Calculated properties

Q: What does DFT (r2SCAN) give for AuO(OH) (P-1)?
A: The O–H nearest-neighbor distance is 1.08 angstrom and the Au–O nearest-neighbor distance is 1.99 angstrom.

Task: estimate the r2SCAN + SOC result for CsBa2BiO5 (Immm).
Answer: valence-band spin-splitting energy 0.00 meV, spin-splitting parameter α of the valence band 0.00 eV Å, spin splitting Δ_CB 0.00 meV and k-linear conduction-band spin-splitting coefficient 0.00 eV Å

Q: What does r2SCAN+rVV10 give for sodium gold uranium selenide (NaAuUSe3) (Cmcm)?
A: The splitting between the top valence band and the next same-spin band is 0.04 eV.

Q: What does DFT (r2SCAN) give for intermetallic Mo2Ga3Al4 (C2/m)?
A: The imaginary part of the interband dielectric function at 3 eV is 24 and the imaginary part of the interband dielectric function at 5 eV is 18.

Q: What does r2SCAN+rVV10 give for C8H10Ag2N6O4S (C2/c)?
A: The C46 is 3.8 GPa.

Task: estimate the r2SCAN+rVV10 shifted to the HSE06 gap result for Ba2CrSe4 (Pnma).
Answer: static index of refraction (electronic only) 2.78, high-frequency relative permittivity 7.74, refractive index at 589 nm 2.48, zero-frequency electronic birefringence Δn(0) 0.231, double refraction for 589 nm light 0.202 and direct-transition absorption onset at α = 1 × 10⁴ cm⁻¹ 1.29 eV

As measured, Eu2SiO4 (monoclinic, P21/c) has a density of 6.67 g/cm³ (single crystal, 293 K).
Task: estimate the DFT (r2SCAN) result for orthorhombic europium orthosilicate.
Answer: theoretical density 6.84 g/cm^3

Task: estimate the DFT (r2SCAN) result for lithium actinium platinum oxide (LiAc2PtO6) (P21/c).
Answer: Pt–O nearest-neighbor distance 1.97 angstrom, Li–O nearest-neighbor distance 2.05 angstrom and Ac–O nearest-neighbor distance 2.55 angstrom

Task: estimate the DFT (r2SCAN) result for rubidium uranium osmium oxide (Rb2UOs3O12) (C2).
Answer: magnetic moment per atom 0.00 Bohr magnetons per atom

Task: estimate the r2SCAN+U+rVV10 result for VF4 (vanadium tetrafluoride) (Pmna).
Answer: electron band mass 24.00 mₑ

Q: What does DFT (r2SCAN) give for La3Mg3Ru2 (C2/m)?
A: The imaginary part of the interband dielectric function at 3 eV is 12 and the imaginary part of the interband dielectric function at 5 eV is 5.9.

Task: estimate the r2SCAN+rVV10 result for TlAuI2Cl2 (C2/c).
Answer: ΔH_f -0.54 eV per atom

Task: estimate the r2SCAN+rVV10 result for C10H22O4SeSn2 (P-1).
Answer: valence band DOS mass 17 mₑ, N_v at room temperature 1.7e+21 cm^-3 and energy separation between the two highest valence bands 0.00 eV

Task: estimate the DFT (r2SCAN) result for intermetallic YZn4 (Cmcm).
Answer: smallest zinc–zinc separation d_min 2.40 angstrom and Y–Zn nearest-neighbor distance 3.10 angstrom

Q: What does r2SCAN+rVV10 give for Rb4AuH2F (P2/m)?
A: The number of electrons in occupied 2p states per F atom is 5.8 and the occupied F 2p band center relative to the valence band maximum is -3.06 eV.

Task: estimate the DFT (r2SCAN) result for gadolinium uranium oxide (Gd2UO6) (Immm).
Answer: U–O nearest-neighbor distance 2.15 angstrom and Gd–O nearest-neighbor distance 2.36 angstrom